{"formula": "alpha-aluminium oxide", "case": "substitutional C impurity at the Al site complexed with a substitutional Zn impurity at the Al site (C_Al–Zn_Al), charge -1, spin 1/2, about C1 symmetry, nucleus: C with 3 O at 1.36 to 1.40 Å, part of the defect and with the most spin", "xc": "r2SCAN on HSE06 geometries", "N↑ − N↓ in the atom's Voronoi cell [electrons]": 0.683}
{"formula": "diffusion of H toward the bulk at the stepped Ru(10-15) surface", "case": "the most weakly bound atom of an adsorbed layer of 9.9 H atoms/nm² (10 per cell), with the others left on the surface, from its most stable site on the surface to that up to 2.15 Å deep, no tunneling", "xc": "rev-vdW-DF2 + harmonic transition-state theory", "remark": "not checked against measurements", "log₁₀ rate constant (s⁻¹) at 200 °C": 0.2, "log₁₀ rate constant (s⁻¹) at 300 °C": 2.4, "log₁₀ rate constant (s⁻¹) at 400 °C": 4.0}
{"formula": "wurtzite AlN", "sg": "P63mc", "case": "Ca on Al's site next to a vacancy of N, charge +1, spin 1/2, about Cs symmetry, nucleus: N with 4 Al at 1.85 to 1.91 Å, 1.85 Å from the atom with the most spin, mean of 2 alike", "xc": "HSE06 hybrid DFT", "Np↑ − Np↓ in the atom's PAW sphere [electrons]": 0.024}
{"formula": "β-silicon nitride", "case": "substitutional C impurity at the N site complexed with a vacancy on the N sublattice (C_N–V_N), on the N site with 3 Si neighbours at a mean 1.74 Å and the N site with 3 Si neighbours at a mean 1.74 Å, net spin 1 μB at charge -1 and 0 μB at charge -2, in a metastable form at charge -1", "xc": "DD-r2SCAN", "remark": "the pair isn't bound at some charges", "(-/2-) double acceptor level above the valence band [eV]": 4.24, "(-/2-) double acceptor level below the conduction band [eV]": 2.71}
{"formula": "bulk MnCl2 crystal", "sg": "R-3m", "case": "etch reaction MnCl2(s) + CH3CN(g) → MnCl2(CH3CN)(g)", "xc": "rev-vdW-DF2//r2SCAN+rVV10", "remark": "only r2SCAN+rVV10 has a lab check's verdict", "overall reaction energy per atom removed [eV]": 1.10}
{"formula": "(101) surface of α-cristobalite SiO2 with 4.9 Q³ silanols/nm²", "case": "band of the O-H stretch of hydrogen-bonded OH bonded to Si (one mode per cell) at the reacting site after the step O-HfBr3* + NH3 → O-HfBr2(NH2)* + HBr (earlier: HfBr4 binds at O-H and loses Br as HBr), 1.6 nm² cell", "xc": "DFT (PBEsol)", "remark": "not checked against measurements; another conformer than in r2SCAN+rVV10; the product may have lower forms; rough, from few k-points", "sum of the two in-plane components of the infrared intensity per cell [km/mol]": 2400}
{"formula": "baddeleyite-type hafnium dioxide", "case": "substitutional Nb impurity at the Hf site complexed with a substitutional Zr impurity at the Hf site (Nb_Hf–Zr_Hf), charge 0, spin 1/2, about C1 symmetry, nucleus: Hf with 7 O at 2.04 to 2.24 Å, 3.41 Å from the atom with the most spin", "xc": "PBEsol on HSE06 geometries", "remark": "hardly checked against measurements for such a metal; the isotropic part lacks core polarization", "A_iso(¹⁷⁷Hf) [MHz]": 23.7, "¹⁷⁷Hf dipolar HFC A_dip (A∥ = A_iso + 2A_dip) [MHz]": 0.51}
{"formula": "Ta4N3", "sg": "I4/mmm", "case": "substitutional Bi impurity at the N site (Bi_N), vacancy-ordered rock-salt structure, the lowest of the inequivalent sites", "xc": "r2SCAN meta-GGA", "remark": "not checked against measurements; the ideal crystal is unstable in this method", "solution energy of Bi relative to bulk Bi and N2 [eV]": 12.18}
{"formula": "gallium(III) nitride", "case": "substitutional Ca impurity at the Ga site complexed with a substitutional Mn impurity at the Ga site (Ca_Ga–Mn_Ga), charge -1, spin 2, about Cs symmetry, nucleus: Ga with 4 N at 1.94 to 1.95 Å, 3.14 Å from the atom with the most spin, mean of 2 alike", "xc": "DD-PBE0 on HSE06 geometries", "⁶⁹Ga quadrupolar coupling constant CQ [MHz]": -4.17, "N↑ − N↓ in the atom's Voronoi cell [electrons]": 0.009}
{"formula": "amorphous Ga-Zn mixed oxide with a molar Ga-to-Zn ratio of 5:1", "case": "Ga atom (bonded to 4 O at 1.82 to 1.92 Å) (the 2nd highest in coupling of 3 such), defect-free, quenched sample 6", "xc": "r2SCAN meta-GGA", "remark": "such values missed their lab check; a learned potential made the glass", "⁷¹Ga quadrupolar coupling constant C_Q [MHz]": -14.0, "EFG asymmetry parameter η": 0.69}
{"formula": "H interstitial in an amorphous In-Sn mixed oxide (In:Sn = 9:1 by moles of metal)", "xc": "HSE06 (relaxed in HSE06)", "remark": "a learned potential made the glass; not checked against measurements; the RPA puts such levels lower in energy; some of its traps are shallow in r2SCAN, and may ionise in a larger cell", "transition energy E(+1/-1), standard deviation over sites [eV]": 0.28, "std. dev. of ε(+1/-1) across sites, each charge state taken after any hop to lower energy [eV]": 0.28}
{"formula": "OH-terminated amorphous InGaZnO4 (6.9 OH nm⁻²)", "case": "band of the Ga-O stretch of OH bonded to Ga (mixed with the motion of the slab's own bonds; the higher in wavenumber of 2 such; one mode per cell) at the reacting site after the step O-H* + AlMe3 → O-AlMe2* + CH4, 1.2 nm² cell", "xc": "DFT (PBEsol)", "remark": "not checked against measurements; one small patch, and a learned potential made the glass; the product may have lower forms", "absolute IR intensity A per cell (E-field perpendicular to the surface) [km/mol]": 6.0}
{"formula": "triniobium aluminide", "sg": "Pm-3n", "case": "free-standing 0.59 nm diameter [100] nanowire, 8 atoms per repeat, as Al2Nb6, 300 K, current along the wire", "xc": "r2SCAN meta-GGA", "remark": "not checked against measurements; magnetic here, unlike the bulk, perhaps spuriously; functionals differ widely on its moments; another spin state competes", "G_ball [G₀]": 2.99, "specific ballistic conductance Gb/A [×10¹⁵ S/m²]": 0.854, "area-normalized ballistic conductance relative to bulk": 0.886, "electrical conductivity normalized to the bulk value for the same constant relaxation time": 1.44, "majority-spin fraction of the ballistic conductance [%]": 45}
{"formula": "elementary step cyclo[C(CH2CH3)(SiI)CHCHCHCH]* → cyclo[C(CH2CH3)(Si)CHCHCHCH]* + I* on the Co/Si-terminated CoSi2(110) surface", "xc": "r2SCAN+rVV10//rev-vdW-DF2", "remark": "the same calculation in rev-vdW-DF2 missed its lab check", "activation energy from the adsorbed reactant [eV]": 0.48}
{"formula": "pristine Al(111)", "case": "ordered monolayer of the phosphonic acid C6H7O3P (R-PO(OH)2 → RPO3H* + ½ H2, R = phenyl), 3.63 molecules per nm², 1 per cell", "xc": "rev-vdW-DF2", "remark": "not checked against measurements; a thicker slab binds a little more weakly", "per-molecule reaction energy ΔEr (from the uncoated surface and gaseous reactant, ΔEr < 0 favorable) [eV]": -2.85, "area-normalised energy of reaction between the uncoated substrate and the vapour (negative when exothermic) [eV/nm²]": -10.3}
{"formula": "hafnium monocarbide", "sg": "Fm-3m", "case": "Sn diffusion via vacancies, on Hf's site, paired with a vacancy of Hf", "xc": "optB86b-vdW on r2SCAN geometries", "remark": "not checked against measurements; a lower resting form isn't counted; a lower path may be missing; activation energies built on it missed their lab check", "3D migration barrier [eV]": 5.39, "peak energy of the highest impurity–vacancy exchange step, measured from the most strongly bound impurity–vacancy pair [eV]": 1.92}
{"formula": "H/Si(001)-(2×1) surface", "case": "neutral Ga atom on Si's site, 2.36 nm² cell", "xc": "HSE06-D3(BJ)//r2SCAN+rVV10", "remark": "its electronic state is in doubt; its k-points omit Γ, so the gap may be too wide", "computed HOMO–LUMO gap of the slab with Ga in the first atomic layer [eV]": 0.31, "energy of the highest occupied slab level, Ga in the top atomic layer, vacuum-referenced [eV]": -5.40, "E_LUMO − E_vac of the slab with Ga in the topmost atomic layer [eV]": -5.09, "computed gap of the thin slab with its surface states (with Ga in the third atomic layer (between the dimer rows)) [eV]": 0.15, "highest occupied level of the slab (with Ga in the third atomic layer (between the dimer rows), relative to vacuum) [eV]": -5.33, "lowest unoccupied level of the slab (with Ga in the third atomic layer (between the dimer rows), relative to vacuum) [eV]": -5.17}
{"formula": "the gas-phase ligand exchange WCl6 + GeH4 → WHCl5 + GeH3Cl", "xc": "transition-state theory with Eckart tunneling on ωB97M-V//ωB97X-D3(BJ)", "remark": "not checked against measurements; part of the path wasn't followed, so the barrier may be higher", "log10 k_HPL at 100 °C (k in cm³/molecule/s)": -25.9, "log10 k_HPL at 200 °C (k in cm³/molecule/s)": -23.0, "log10 k_HPL at 300 °C (k in cm³/molecule/s)": -21.1, "log10 k_HPL at 400 °C (k in cm³/molecule/s)": -19.8}
{"formula": "h-BN", "sg": "P63/mmc", "case": "Mg on B's site next to interstitial H, at the measured lattice, charge -1, spin 1/2, about Cs symmetry, nucleus: N with 2 B at 1.39 to 1.40 Å and 1 Mg at 1.95 Å, 3.97 Å from the atom with the most spin, mean of 2 alike", "xc": "HSE06 hybrid DFT", "remark": "this charge is never the stable one", "isotropic ¹⁴N hfcc [MHz]": 0.86, "¹⁴N anisotropic hyperfine constant b (A∥ = a + 2b) [MHz]": 0.18, "¹⁴N NQCC [MHz]": -2.82, "EFG asymmetry parameter η": 0.44, "N↑ − N↓ in the atom's Voronoi cell [electrons]": 0.002, "Np↑ − Np↓ in the atom's PAW sphere [electrons]": 0.001}
{"formula": "clean NiSi(010) slab (Miller indices referred to the Pnma cell with b shortest)", "case": "surface Si atom (bonded to H, 4 Ni and Si; 0.1 Å above the adsorbate-free surface's top heavy atom) beside intact adsorbed AlHMe2, coverage 0.89 per nm²", "xc": "r2SCAN on r2SCAN+rVV10 geometries", "remark": "the thin slab distorts; the surface is metastable, as it has a lower form; partly dissociated, with a bond stretched by over 18%; at best metastable, as a reacted form is lower", "ground-state Bader charge of Si [e]": 0.73, "Bader charge of Si with the core hole (hole charge included) [e]": -0.12}
{"formula": "the gas-phase ion-pair formation e⁻ + MnCp(CO)(PH3) → Mn(CO)(PH3)⁺ + Cp⁻ + e⁻", "xc": "r2SCAN-D4//ωB97X-D3(BJ)", "remark": "not checked against measurements; a ground state's spin is unsure", "thermodynamic energy threshold E_thr at 0 K [eV]": 8.03}
{"formula": "O vacancy with added N near the amorphous HfO2/amorphous SiO2 interface (model 2)", "case": "0.3 Å into the amorphous HfO2 from interface 1", "xc": "HSE06 hybrid DFT", "remark": "one site in one model; a lower structure may be missing; not checked against measurements", "binding energy of N relative to a free N atom (positive if bound), charge state +2 before and after binding [eV]": 1.92, "Eb(N) at EF = midgap of a-HfO2 (vs. free N atom, Eb > 0 means bound) [eV]": 4.28}
{"formula": "isolated Au adatom at a close-packed step edge of Ir(100)", "xc": "r2SCAN+rVV10", "remark": "this method missed its lab check on metal adatoms", "adsorption energy at the base of the step, with respect to an isolated atom (negative means binding) [eV]": -4.311}
{"formula": "the reaction HCOOH* → HCO* + OH* on Mo(110) precovered with 3.6 PF3 per nm²", "case": "1.12 nm² cell", "xc": "rev-vdW-DF2", "remark": "this method missed its lab check on clean surfaces' barriers; any barrier to entering the layer is left out", "apparent activation energy relative to the gas-phase reactant [eV]": -1.56}
{"formula": "InAl3As4", "sg": "P-43m", "case": "substitutional Cu impurity at the In site (Cu_In), an ordered alloy, in the growth that favours it most, with chemical potentials relative to the elements of 0 eV for Cu and -0.77 eV for In", "xc": "r2SCAN with HSE06 band edges", "remark": "not checked against measurements", "E_form at the VBM (q = +1) [eV]": 1.43, "E_form at the VBM (q = 0) [eV]": 1.50, "E_form at the VBM (q = -2) [eV]": 3.18}
{"formula": "aqueous cleavage of the Ge-Ge bond of GeH2-Ge on an edge of a ten-atom cage cut from germanium and capped with H, as on a (100) face (a cluster model of germanium) by HF2⁻", "case": "3 further explicit waters, etchant at 1 mol/L, direct path with no adduct", "xc": "PBE0-D3(BJ)/SMD//B3LYP-D4", "remark": "this method missed its lab check; rough, as its top isn't a saddle; ωB97M-V's barriers for Ge and SiGe are far above those from measured etch rates", "Gibbs free energy barrier at 25 °C (largest rise from the reactants or any preceding minimum) [kJ/mol]": 148.9, "log10 of the reaction rate per bond in 1/s from the Eyring equation at 25 °C with 1 M etchant": -13.3}
{"formula": "pristine Pd(111)", "case": "surface Pd atom (bonded to H and 9 Pd; level with the adsorbate-free surface's top heavy atom; one of 2 alike) beside reacted SiH(NMe2)3 (split into C6H18N3Si (on Pd) and H (on Pd)), coverage 0.95 per nm²", "xc": "RPBE ΔSCF on r2SCAN+rVV10 geometries", "remark": "its lab check passed, but had no case like this; other products may be lower", "binding energy of the Pd 3d5/2 photoemission line (zero at the Fermi level, calibrated using one measured line) [eV]": 335.09, "XPS chemical shift of Pd 3d5/2 from the substrate component [eV]": 0.01}
{"formula": "Al3Sc", "sg": "Pm-3m", "case": "free-standing 1.3 nm thick (110) film, 9 atomic layers, both faces Al-terminated, with 4.2 F atoms/nm² adsorbed in an ordered layer on the top face, 300 K, current along [001], by projection on atomic spheres", "xc": "r2SCAN meta-GGA", "proportion of the total ballistic conductance G_bal on the Al and Sc atoms of plane 6 from the top [%]": 18.7, "relative contribution of atomic layer 7 from the top (aluminum) to the ballistic conductance [%]": 4.6, "proportion of the total ballistic conductance G_bal on the Al and Sc atoms of plane 8 from the top [%]": 20.8, "relative contribution of atomic layer 9 from the top (aluminum) to the ballistic conductance [%]": 7.7}
{"formula": "RhF6* → RhF5* + F* on Rh(111) precovered with 6.0 NH/nm²", "case": "1.01 nm² cell", "xc": "optB88-vdW//rev-vdW-DF2", "remark": "the same calculation in rev-vdW-DF2 missed its lab check on clean surfaces' barriers; the layer rearranges into a higher form than its reference, and a lower one may exist", "activation energy from the adsorbed reactant [eV]": 0.74}
{"formula": "second transition state in the aqueous cleavage of the Ga-N bond of Ga(OH)F(H2O)-NHGa(OH)2(H2O) (a cluster model of GaN) by H2O2 (keeping its O-O bond)", "case": "3 further explicit waters, etchant at 1 mol/L, a path on which the metal first binds the new group; at this point: Ga-N breaks", "xc": "B3LYP-D4/C-PCM", "distance between the central Ga and the leaving N [Å]": 3.050, "magnitude of the imaginary frequency ν‡ [1/cm]": 112}
{"formula": "perovskite SrZrO3 with 1 Zr replaced by Al and 1 O by F in a supercell of 8 formula units", "case": "lowest arrangement found, stress-free, space group P1, pseudocubic axes a ≤ b ≤ c", "xc": "r2SCAN+rVV10", "remark": "this method missed its lab check; the cell is polar, so this may be a frozen ferroelectric's response", "frequency of the a-polarised soft phonon [1/cm]": 90, "soft-mode frequency ωs in the b direction [1/cm]": 217, "soft-mode frequency ωs in the c direction [1/cm]": 208, "proportion of the ionic dielectric response along a arising from the soft phonon": 0.08, "relative weight of the soft mode in the phonon part of the permittivity (E ∥ b)": 0.10, "ratio of the soft-mode dielectric strength to the ionic permittivity along c": 0.09}
{"formula": "transition state of the gas-phase protolysis Ni(CH2CHCH2)Cp + (CH3)3CNH2 → Ni((CH3)3CNH)Cp + CH3CHCH2", "case": "triplet path", "xc": "ωB97X-D3(BJ)", "Ni-C distance (breaking bond) [Å]": 2.26, "Mayer bond index of the breaking Ni···C bond": 0.69, "H-N distance (breaking bond) [Å]": 1.39, "Mayer bond index of the breaking H···N bond": 0.34, "distance between the Ni and N atoms of the bond being made [Å]": 1.97, "Mayer bond index for the forming Ni-N bond": 0.62}